Calculated properties

1. monoclinic CuGeSr2 (P21/m): r²SCAN site moments (Ge) 0.03 μB
2. orthorhombic BCaMnO4 (Pnma): r²SCAN+U site moments (Mn) 3.30 μB
3. tetragonal In3IrSc12 (P4/mmm): r²SCAN site moments (Ir) 0.04 μB
4. orthorhombic CoGa5Ir6 (Immm): r²SCAN site moments (Co) 2.07 μB